Computed values

Formula  Symmetry  Theory  Result
BaPd3Sb2  C2/m  r2SCAN  electron occupation of the 5p subshell per barium atom 6.0; DOS-weighted average of E − E_F over occupied Ba 5p states -13.78 eV; electron occupation of the 4d subshell per palladium atom 9.4; DOS-weighted average of E − E_F over occupied Pd 4d states -2.95 eV; electron occupation of the 5s subshell per antimony atom 1.6; DOS-weighted average of E − E_F over occupied Sb 5s states -9.76 eV
LaAu5In  P4/nmm  r2SCAN  interband imaginary permittivity ε″ at 3 eV 12; interband imaginary permittivity ε″ at 5 eV 6.2
NbNi6Zn5  P2/m  r2SCAN  product of resistivity and electron mean free path along the least favourable axis 27.5 ×10⁻¹⁶ Ω m²
Sn2ClF3  P213  HSE06  calculated bandgap 4.56 eV
Zr3Ni2PdAl3  P-62m  r2SCAN  average Bader charge of Zr 1.51 e; average Bader charge of Ni -2.06 e; average Bader charge of Pd -3.10 e; average Bader charge of Al 0.90 e
CaCuAg2Al2  Cmmm  r2SCAN  interband imaginary permittivity ε″ at 3 eV 7.4; interband imaginary permittivity ε″ at 5 eV 5.6
Sr4SBr6  P42/nmc  r²SCAN+rVV10  average QTAIM atomic volume of Sr 19.8 Å^3; average QTAIM atomic volume of S 45.4 Å^3; average QTAIM atomic volume of Br 40.2 Å^3
Ga2SnBi  P21/m  r²SCAN+rVV10  electron occupation of the 4s subshell per gallium atom 1.2; DOS-weighted average of E − E_F over occupied Ga 4s states -5.77 eV; electron occupation of the 4p subshell per gallium atom 1.9; DOS-weighted average of E − E_F over occupied Ga 4p states -4.19 eV; electron occupation of the 5s subshell per tin atom 1.5; DOS-weighted average of E − E_F over occupied Sn 5s states -6.67 eV